SOGGA predicts that GdAgO2 (space group R-3m) has a total magnetic moment per atom of 1.75 μB per atom.
PBEsol predicts that V6Mo3MnCr2 (space group Cmmm) has a lowest optical-branch frequency at the BZ center (negative for an imaginary mode) of 154.1 1/cm.
HSE06 gives MgLuYAl (space group F-43m) a cell volume per atom of 24.1 A^3/atom.
MACE-MPA-0 (machine-learned potential) predicts that Li2InGaO4 (space group I-4) (remark: without LO-TO splitting) has a highest phonon wavenumber at q = 0 (without LO–TO splitting) of 611 1/cm.
SCAN gives Rb2SeBr4I2 (space group C2/m) (remark: doubtful) a hole effective mass mh* harmonically averaged over directions of 1.129 m0.
r²SCAN+D3(BJ) gives InAl3Se4 (space group P6_3mc) (on the lattice of InAl3Te4) (remark: without LO-TO splitting) a highest phonon wavenumber at q = 0 (without LO–TO splitting) of 418 1/cm.
r2SCAN predicts that SiB (space group R3m) has a ρλ perpendicular to the c-axis of 6.644 10⁻¹⁶ Ω m² and a ρ0λ along c of 7.161 10⁻¹⁶ Ω m².
MACE-MPA-0 (machine-learned potential) predicts that W2GeSi3 (space group Cm) has a lowest optical-branch frequency at the BZ center (negative for an imaginary mode) of 124.5 1/cm.
GW (G0W0 from r²SCAN) predicts that CaNb2O6 (space group C2/m) (on the lattice of CaV2O6) has a calculated electronic band gap of 6.19 eV.
r2SCAN predicts that Mg2CdZnTe4 (space group P-4m2) (+3% biaxial strain in the (110) plane, other dimensions held) has a lowest optical-branch frequency at the BZ center (negative for an imaginary mode) of 36.69 1/cm, a mean high-frequency relative permittivity of 6.205 and an isotropically averaged refractive index n(λ → ∞) of 2.491.
r2SCAN gives TaNbAsP3 (space group Cm) a cell parameter a of 8.975 angstrom, a b of 3.315 angstrom, a unit cell dimension c of 7.628 angstrom, a ρ of 7.378 g cm⁻³, an average nearest-neighbor distance ⟨dNN⟩ of 2.502 angstrom and a conventional-cell β of 118.8 °.
LDA gives Ga2AsSb (space group R-3m) a calculated electronic band gap of 0.00 eV. Experimentally, GaAs0.5Sb0.5 (alloy, F-43m) has a band gap of 0.81 eV.
PBEsol predicts that KAgTl2O2 (space group Cm) has an electron band mass of 0.37 m0.
HSE06 predicts that FePb2 (space group P4_2/mnm) (remark: not the ground state; doubtful: the cell isn't fully relaxed) has a total magnetic moment per atom of 1.00 μB per atom.
r2SCAN gives RuAsSe (space group P2_1/c) (remark: without LO-TO splitting) a highest phonon wavenumber at q = 0 (without LO–TO splitting) of 305 1/cm.
HSE06 predicts that Rb2VI3F (space group Immm) (on the lattice of K2VI3F) has a total magnetic moment per atom of 0.43 μB per atom.